Simulation summary

## *C2H4 → *CH2CH + *H over Ru(10-11)
harmonic transition-state theory on r2SCAN+rVV10//rev-vdW-DF2 results
remark: the same calculation in rev-vdW-DF2 missed its lab check on barriers
log10 of the forward rate constant in s⁻¹ (200 °C): 10.5
log10 of the forward rate constant in s⁻¹ (300 °C): 10.9
log10 of the forward rate constant in s⁻¹ (400 °C): 11.2
log10 of the backward rate constant in s⁻¹ (300 °C, per site at unit coverages): 6.8
log10 of the reaction probability per collision from the gas (300 °C): 0.0

## Langmuir–Hinshelwood step Al(CH3)3Cl* + MoCl3* → Al(CH3)2Cl* + Mo(CH3)Cl3* on Mo(111)
harmonic transition-state theory on RPBE//rev-vdW-DF2 results
remark: the barrier may be far too high, as the path may not begin at the reactant's lowest pose; only an estimate, as no saddle converged
log10 of the forward rate constant in s⁻¹ (200 °C, per site at unit coverages): -15.2
log10 of the forward rate constant in s⁻¹ (300 °C, per site at unit coverages): -10.3
log10 of the forward rate constant in s⁻¹ (400 °C, per site at unit coverages): -6.8
log10 of the backward rate constant in s⁻¹ (300 °C, per site at unit coverages): -13.1